Computed values

Calculations on anatase TiO2:F (I41/amd) with F_O on 3.12% of O sites, 1.8×10²¹ cm⁻³ (periodically repeated neutral dopants, lattice constants fixed at the undoped r2SCAN values, no SOC) with TASK on r2SCAN geometries (remark: not checked against measurements) yield a dopant-induced energy shift of the lowest-lying state split from the valence-band edge of -0.137 eV, a spectral weight of the lowest sublevel of the split valence band edge of 22 %, a ΔE on doping of the 2nd-lowest split VBM level of -0.067 eV and a share of the valence-band-edge spectral weight in the second-lowest split level of 67 %. With RPBE on r2SCAN+rVV10 geometries, we obtain for a shorted capacitor of wurtzite Al0.67Sc0.33N (0001) between Ti-ended TiN(111) electrodes (8 cation planes thick, ordered alloy with zigzag chains of the rarer cation, rock-salt TiN strained to fit the film, single domain, with In in place of all the outermost cations at its top interface, polarized toward the top interface) (remark: the same calculation in HSE06 missed its lab check; the electrode is strained by up to 5.6%; an interface reacted) an electron SBH at the interface on the tail side of the polarization vector of 0.41 eV, an electron injection barrier at the electrode to which the polarization points of 0.98 eV, a hole barrier Φ_h at the interface with negative bound polarization charge of 2.47 eV and a hole Schottky barrier height with polarization pointing toward the interface of 1.90 eV. Calculations on the reaction C2H4(g) → C2H4* (addition to dangling bonds; one C atom bonds to each site) at two top atoms that face each other across a trough (bare Si and bare Si) on otherwise hydrogen-terminated Si(110) surface (surface cell area 1.25 nm²) with transition-state theory on r2SCAN+rVV10 (remark: this method missed its lab check on barriers; the saddle may be that of another motion) yield a log10 of the rate coefficient in s⁻¹ for crossing the barrier out of the adsorbed state at 800 °C of 10.4 and a log10 of the rate coefficient in s⁻¹ for crossing the barrier out of the adsorbed state at 1000 °C of 10.7. With DFT (r2SCAN), we obtain for the B_C–Mg_Si pair in 4H-carborundum (lowest formation energy configuration for each q) (remark: not checked against measurements) an Ω_rel for q = -2 with E_F at the valence-band maximum of 12.4 Å^3, a trace of the relaxation volume tensor for q = -2, E_F at the CBM of 11.7 Å^3, a strain derivative of the defect formation energy, dE_f/dε, for biaxial tension in the (001) plane, q = -2, E_F at the VBM of -354 meV/% and a ∂E_form/∂ε for [100] uniaxial loading with free lateral relaxation, tensile strain positive, charge -2, Fermi energy at the VBM of -141 meV/%.